With HSE06 hybrid DFT, we obtain for the point defect Ir_Ga in beta-Ga2O3 (C2/m) (charge +1, spin 1/2, on the Ga site with 6 O at a mean 2.00 Å, about Cs symmetry, nucleus: O with 3 Ga at 1.91 to 2.14 Å and 1 Ir at 1.99 Å, 1.99 Å from the atom with the most spin) an oxygen-17 hyperfine interaction tensor eigenvalue closest to zero of 3.27 MHz, an intermediate-magnitude principal value of the ¹⁷O hyperfine tensor of 6.36 MHz, a ¹⁷O principal hyperfine coupling constant (largest in magnitude) of -12.8 MHz and an A_iso^core(¹⁷O) of 2.64 MHz.
Calculations on a surface Al atom (bonded to 3 N, and to C of the adsorbate; 1.8 Å below the adsorbate-free surface's top heavy atom) beside reacted ZnEt2 (split into C2H5Zn (on F) and C2H5 (on Al)) on AlN(0001) with 3/4 ML of F (1 ML = one per top-layer Al atom) (surface concentration Γ = 1.00 nm⁻²) with r2SCAN ΔSCF on r2SCAN+rVV10 geometries (remark: its lab check passed, but had no case like this; the slab has an unscreened polarization field; the slab's own field lowers the top's lines by roughly 0.55 eV against the substrate's; other products may be lower) yield a XPS chemical shift of Al 2p3/2 from the substrate component of 0.46 eV and an initial-state part of BE(Al 2p3/2) − BE(substrate Al 2p3/2) of 0.38 eV.
Calculations on an O atom (bonded to 2 In and 1 Ga; 3.32 Å from the defect) at an O vacancy (charge 0; the missing O was bonded to 4 In; nearest metals In at 1.6 Å, In at 1.9 Å, In at 2.0 Å, In at 2.7 Å and In at 3.6 Å) in amorphous InGaZnO_x (In/Ga/Zn molar ratio 4/1/1) with r2SCAN meta-GGA (remark: not checked against measurements; a learned potential made the glass; with the core hole its sign may differ) yield a ΔEB(O 1s, initial state) with respect to the pristine-film O average of 0.05 eV and an initial-state contribution to the O 1s binding energy shift, referenced to the same atom with no defect present of 0.05 eV.
With DFT (PBEsol), we obtain for polar orthorhombic (Pca21) HfO2 with Ca on 6.25% of the cation sites and Ta on 12.5% of the cation sites (stress-free, one quasi-random Hf26Ta4Ca2O64 cell) a mean static relative permittivity at constant strain of 25.2, a κ along the long axis a (static, fixed strain) of 21.4, a static dielectric constant along b at fixed strain of 29.9 and a low-frequency dielectric constant along [001], the polar axis, at constant strain of 24.5.
With PBEsol on r2SCAN geometries, we obtain for vacancy-mediated Cd diffusion in V2AlC (P6_3/mmc) (on the Al sublattice, in a pair with one Al vacancy) (remark: not checked against measurements) a solute–vacancy binding energy (positive = attractive) of 0.02 eV.
With HSE06 hybrid DFT, we obtain for Ge on La's site next to Si on La's site in hexagonal La2O3 (P-3m1) (charge +1, spin 1/2, about C1 symmetry, nucleus: O with 1 Ge at 1.87 Å and 5 La at 2.76 to 3.01 Å, 1.87 Å from the atom with the most spin) (remark: this charge is never the stable one) an oxygen-17 hyperfine interaction tensor eigenvalue closest to zero of -24.9 MHz, an intermediate-magnitude principal value of the ¹⁷O hyperfine tensor of -24.9 MHz, a ¹⁷O principal hyperfine coupling constant (largest in magnitude) of -91.6 MHz and an A_iso^core(¹⁷O) of 18.3 MHz.
With HSE06 hybrid DFT, we obtain for the N_O–Sc_Hf center in o-HfO2 (Pca2_1) (q = +1, S = 1/2, 3-fold coordinated O site with a mean Hf–O distance of 2.10 Å, approximate C1 symmetry) (remark: the electron may be partly the host's own) a summed spin population Σρ(Hf) of 0.01 electrons, a summed spin population Σρ(N) of 0.78 electrons, a summed spin population Σρ(O) of 0.21 electrons and a summed spin population Σρ(Sc) of 0.00 electrons.
With r2SCAN on HSE06 geometries, we obtain for a vanadium-for-Al substitution in alpha-Al2O3 (net charge 0, spin quantum number 1, approx. C3 local symmetry) a summed spin population Σρ(Al) of 0.03 electrons, a summed spin population Σρ(O) of 0.16 electrons and a summed spin population Σρ(V) of 1.82 electrons.
With HISS, we obtain for nitrogen on the oxygen site with added hydrogen near the interface of a-HfO2 on a-In3GaZn2O8 (distance from interface 1 into the amorphous In3GaZn2O8: 2.6 Å) (remark: one site in one model; shallow levels aren't counted; the passivant doesn't stay bonded at the defect; a nearby site is lower; a lower state of another sort isn't counted; includes a wider rearrangement of the stack; a more oxidized form may be more stable) a stable defect charge at EF − EV = 0, with EV that of a-In3GaZn2O8 of 6 e and a stable charge state with the Fermi level at the conduction band minimum of a-In3GaZn2O8 of 0.00 e.
With DFT (PBEsol), we obtain for the band of the antisymmetric Mo-Cl stretch of Cl bonded to Mo (the lower in wavenumber of 2 such; one mode per cell) at the reacting site before the step O-MoCl4* + AlMe3 → O-MoMeCl3* + AlMe2Cl (earlier: MoCl5 binds at O-H and loses Cl as HCl) on α-cristobalite SiO2(101) with 4.9 single silanols per nm² (1.6 nm² cell) (remark: such values missed their lab check in r2SCAN+rVV10; less sure, as it couples to atoms that were held) a harmonic frequency of 384 cm⁻¹.
With ωB97M-V//ωB97X-D3(BJ), we obtain for the gas-phase dissociative electron attachment e⁻ + Mg(EtCp)(NH2) → Mg(NH2) + EtCp⁻ (remark: not checked against measurements) a thermochemical threshold at 0 K of 1.89 eV.
With rev-vdW-DF2//r2SCAN+rVV10, we obtain for the reaction In(PEt3)* + 3 F* → In vacancy + InF3(PEt3)(g) at a top In atom (originally bonded to 3 O and 3 F) on fluorinated (111)-oriented slab of bixbyite In2O3 with 3.4 × 10¹⁴ fluorine atoms per cm² (1.78 nm² supercell) (remark: not checked against measurements; a state may be metastable) an energy required for desorption of the etch product of 4.92 eV.
With rev-vdW-DF2, we obtain for Ti(CH2)Cl3 adsorbed on Si/Ti-terminated C54-TiSi2(131) (axes a < b < c) (remark: this method missed its lab check; some starts fell apart, so it may be short-lived) a formation energy relative to Ti(s), CH4(g), HCl(g) and H2(g) of -6.13 eV.
With HSE06 hybrid DFT, we obtain for a Ge dangling bond (backed by two Ge and one O) with added O near the interface of GeO2 on Ge(001) (in the germanium, 0.8 Å away from interface 1) (remark: one site in one model; the passivant also bonds to other atoms; its depth differs with its charge) a total spin moment in charge state -1 of 0.00 Bohr magnetons, a closest-neighbor bond length of the O atom, to Ge, charge state -1 of 1.748 Å and a net atomic charge on the O atom from IAO population analysis, charge state -1 of -0.79 e.
Calculations on Al_Si substitutional defect at the coincidence-site interface of tetragonal-phase MoSi2(110) and Ta-terminated WC-structured TaN(0001) (one solute atom per 0.71 nm², with TaN strained 2.8% and 2.5% to fit a 4:9 surface-cell match at 0.1° rotation) with DFT (PBEsol) (remark: the same calculation in r2SCAN missed its lab check; an idealized interface, with no sites tried inside the TaN; the conductor would break within itself first) yield a free-surface minus interface segregation energy per solute atom (Rice-Wang, negative = embrittling), with the solute on the MoSi2 fracture surface of -0.04 eV.
Calculations on interstitial Mo at the perfect 60° dislocation in Si (Fd-3m) (Burgers vector 1/2⟨110⟩, line along ⟨110⟩, glide plane (111), core structure: glide set, with a 5/7 ring and its core atoms paired along the line, one defect per 15.4 Å of line) with r2SCAN meta-GGA (remark: this method missed its lab check; the clean dislocation would itself be charged) yield a defect–dislocation interaction energy at defect charge q = 0, with attraction counted as positive of 0.39 eV.
Calculations on a vacant O site near the interface of SiO2 on both polar faces of Al0.25Ga0.75N (Al0.25Ga0.75N(0001) metal face/a-SiO2 interface 1, 3.6 Å into the SiO2, at a site bonded to 2 Si) with HSE06 hybrid DFT (remark: one site in one model; this method missed its lab check; includes rebonding) yield a defect level above the Al0.25Ga0.75N VBM for a change of charge from 0 to +1 with atoms frozen in the initial-state geometry of -0.12 eV, a relaxation energy after the vertical transition from charge 0 to +1 of 3.14 eV and a mass-weighted distortion ΔQ (+1/0) of 19.9 amu^½ Å.
Calculations on ZrSSe (Se-Zr-S from the top) on ZrSe2 in the AbC AbC stacking (anion positions in capital letters, lowest plane first, strained to remove the lattice mismatch) with rev-vdW-DF2 (remark: not checked against measurements) yield a potential step ΔV (upper minus lower vacuum) of -26.7 mV, an interlayer shear phonon frequency with the layers treated as rigid of 18.1 cm⁻¹ and a layer-breathing phonon frequency with the layers treated as rigid of 35.7 cm⁻¹.
Calculations on the Ti_Si–Vac_N center in beta-Si3N4 (N site in a shell of 3 Si, mean radius 1.73 Å, charge states +3 and +2 with net moments of 0 μB and 1 μB respectively, the +2 state being metastable) with r2SCAN meta-GGA (remark: it has rearranged away from the named sites; one charge is never the lowest (negative U); such barriers missed their lab check, and real ones can be far lower) yield a ΔEb for hole capture, q = +2 (classical, from potential energy curves along the configuration coordinate) of 0.02 eV and an Eb (Marcus), hole capture, q = +2 of 0.02 eV.
Calculations on a Cl atom (bonded to 3 Ta of the surface; one of 3 alike) of reacted MoCl5 (split into Cl2Mo (on Ta) and 3 × Cl (on Ta)) on bare θ-TaN(0001), ending in Ta (surface concentration Γ = 1.12 nm⁻²) with RPBE ΔSCF on r2SCAN+rVV10 geometries (remark: not checked against measurements; the surface is metastable, as it has a lower form; other products may be lower) yield a Cl 2p3/2 binding energy shift relative to Cl bonded to H in gas-phase HCl (work function of the adsorbate-free surface added) of -2.26 eV.
With DD-r2SCAN, we obtain for Be on Si's site next to P on C's site in 4H-SiC (P63mc) (in its lowest form at each charge) (remark: not checked against measurements) a P_min (q = 0), lowest principal value of the elastic dipole tensor Pij (P > 0 for expansion) of 5.2 eV, a P2 (q = 0), elastic dipole tensor eigenvalue with P1 ≤ P2 ≤ P3 (positive for expansion) of 14.7 eV and an elastic dipole tensor, max. principal value (q = 0, > 0 for expansion) of 15.3 eV.
Calculations on the dissociation of adsorbed Ni(PF3) into adsorbed Ni and adsorbed PF3 on the Al-terminated Ni2Al3(10-11) surface with RPBE//rev-vdW-DF2 (remark: this method puts whole depositions too far uphill; an adsorbate has partly split) yield a reaction energy E_rxn, non-interacting separate adsorbates of 0.01 eV.
Calculations on an In atom (bonded to 5 O; to 6 O without the defect; 3.57 Å from the defect) at interstitial H (charge -1; as H on metal; nearest metals Zn at 1.6 Å, Zn at 1.7 Å, Zn at 3.2 Å, Zn at 3.2 Å and Zn at 3.2 Å) in a-InZnO (In:Zn = 1:2) with LAK on r2SCAN geometries (remark: such values missed their lab check, which had only other elements; a learned potential made the glass; usually not the lowest form at this charge; the sign means little, as η is near 1) yield a ¹¹⁵In NMR quadrupolar coupling parameter C_Q of -213 MHz.
With LAK + Landauer transport, we obtain for titanium at the symmetric [-111] tilt boundary Σ7 (321) of fcc iridium (solute in place of Ir, solute density per area 1.21 nm⁻²) (remark: the same calculation in r2SCAN missed its lab check on pure metals' clean boundaries; the solute hardly binds there; the solute's site lies off the boundary plane; may not be converged) an additional specific resistance due to the solute of 0.037 fΩ m², a resistance-area product of 0.853 fΩ m², an average electron reflection coefficient of 62.7 % and a ballistic Landauer conductance per unit area of 0.7350 ×10¹⁵ S/m².
Calculations on the gas-phase dissociation AlMe2(PH3)⁻ (in loosely held pieces) → AlMe2⁻ + PH3 with ωB97M-V//ωB97X-D3(BJ) (remark: not checked against measurements) yield an energy change on dissociation at 0 K of 0.12 eV.
Calculations on a free-standing (010) film of 6 cation layers cut from polar orthorhombic (Pca21) Hf0.5Zr0.5O2 (polar axis c, Hf and Zr in alternate planes, bare) with one-shot HSE06 on r2SCAN+rVV10 orbitals and geometries (remark: not checked against measurements; it may have no barrier to the lower form; only metastable) yield a surface energy (mean of both faces) of 1.83 J/m^2 and an excess energy over the monoclinic bulk crystal (space group P21/c) of 572.6 meV per cation.
With r2SCAN with HSE06 band edges, we obtain for the point defect Sr_Mg in rutile MgF2 (optimal growth conditions for doping, Sr at -1.17 eV and Mg at 0 eV on a chemical-potential scale where the pure elements are 0) (remark: not converged with the cell's size; not checked against measurements) a formation energy E_f of the defect with charge 0 for a Fermi level at the top of the valence band of 1.62 eV and a formation energy for EF in the middle of the band gap of 1.62 eV.
Calculations on a neutral S atom on Si's site in bare Si(001)(2×1) in a four-dimer periodic model (1.18 nm² supercell) with r2SCAN+rVV10 (remark: includes a rearrangement of the surface) yield a ⟨d(S–host)⟩, layer 4, between dimer rows of 2.34 Å and a mean nearest-neighbour S–host distance in the fourth atomic layer, below a dimer row of 2.21 Å.
With ωB97M-V//ωB97X-D3(BJ), we obtain for the product complex (PC) for the abstraction YCl3(g) + SiCl3(g) → YCl2(g) + SiCl4(g) (doublet state) (remark: not checked against measurements) a ΔH(298 K) relative to separated reactants of -71.2 kJ/mol.
With r2SCAN+rVV10, we obtain for a shorted capacitor of wurtzite Al0.67Sc0.33N (0001) between Pt(111) electrodes (8 cation planes thick, ordered alloy with zigzag chains of the rarer cation, fcc Pt strained to fit the film, abrupt single-domain model, with Nb in place of the metal of the electrode's first plane at its top interface, polarized toward the top interface) (remark: not checked against measurements; an electrode reconstructed) an out-of-plane polarization ratio P_mid-film/P_bulk of 99 %.
With r2SCAN meta-GGA, we obtain for a Si vacancy near the interface of SiO2 on the polar faces of 4H-SiC (model 4) (1.3 Å into the 4H-SiC from interface 2, the C face, (000-1), of 4H-SiC against SiO2, at a site bonded to 4 C, Fermi level at the VBM of 4H-SiC, against Si) (remark: one site in one model; the defect moves or rebonds away from this site; includes a wider rearrangement of the stack; not checked against measurements) a defect formation energy E_f for q = +2 of 0.91 eV.
With HISS, we obtain for interstitial H in amorphous In-Sc oxide (In:Sc = 5:1) (mean over sites) (remark: a learned potential made the glass; leaves out levels buried in the valence band, so may be too shallow) an ε_occ(H) − E_CBM, q = -1 of -2.79 eV.